First-principles data

r2SCAN+rVV10 gives an Re cluster (n = 2) deposited on α-cristobalite SiO2(101) with 4.9 Q³ (single) silanols per nm² (most stable structure that is 3D or stands on the surface) a minimum Re–Re distance within the cluster of 2.07 angstrom, a shortest interatomic distance to O in the surface of 2.14 angstrom, a cluster charge by Bader (QTAIM) partitioning of 0.12 e, a Hirshfeld-partitioned net spin moment on the supported cluster of 1.9 Bohr magnetons and an adhesion energy from a single-point free-cluster reference at the supported geometry (positive if bound) of 1.28 eV.

r2SCAN+rVV10 gives a 6-atom Re cluster on monolayer MoSe2 (lowest flat-lying form) a minimum Re–Re distance within the cluster of 2.26 angstrom, a shortest interatomic distance to Se in the surface of 2.42 angstrom, a cluster charge by Bader (QTAIM) partitioning of 0.94 e, a Hirshfeld-partitioned net spin moment on the supported cluster of 2.7 Bohr magnetons and an adhesion energy from a single-point free-cluster reference at the supported geometry (positive if bound) of 4.86 eV.

DFT-PBEsol predicts that Re 3-atom cluster on the bare (001) face of tetragonal W2N (β-Mo2N-type) (lowest-energy configuration found, surface reaction allowed) (remark: it reacts with the surface, and a lower structure may well be missing; the surface is metastable, as it has a lower form) has a minimum Re–Re distance within the cluster of 2.94 angstrom, a shortest interatomic distance to N in the surface of 1.91 angstrom, a cluster charge by Bader (QTAIM) partitioning of 0.01 e, a Hirshfeld-partitioned net spin moment on the supported cluster of 0.0 Bohr magnetons and an adhesion energy from a single-point free-cluster reference at the supported geometry (positive if bound) of 21.32 eV.

r2SCAN+rVV10 predicts that Re5 cluster adsorbed on the clean (-111) surface of monoclinic HfO2 (lowest-energy flat-lying configuration) (remark: the flat form isn't level) has a minimum Re–Re distance within the cluster of 2.33 angstrom, a shortest interatomic distance to O in the surface of 2.02 angstrom, a cluster charge by Bader (QTAIM) partitioning of 0.57 e, a Hirshfeld-partitioned net spin moment on the supported cluster of 1.1 Bohr magnetons and an adhesion energy from a single-point free-cluster reference at the supported geometry (positive if bound) of 9.03 eV.